Computed values

TaVSe5 (I4mm) by DFT (r2SCAN) -> electronic DOS in a window of about ±0.2 eV centered on the Fermi energy 0.448 states/eV per atom, electron spin polarization in an energy window around E$_F$ 57.56 %, largest local spin magnetic moment μ$_{spin}$ 1.078 μB
rhombohedral Cr$_3$SnN (R-3m, no. 166), -3% biaxial strain in the (11-20) plane, other dimensions held by MS2 -> magnetic moment per atom 0.00 μB per atom
HgMnTe2 (P-4m2), -1.5% biaxial strain in the (001) plane by DFT (PBE) -> largest local spin magnetic moment μ$_{spin}$ 4.077 μB, ΔE vs. the undeformed cell 1.733 meV/atom, half-trace of the in-plane stress tensor (compression negative) -0.537 GPa
CrHfCN (P4/mmm) by hybrid DFT (HSE06) -> magnetic moment per atom 0.67 μB per atom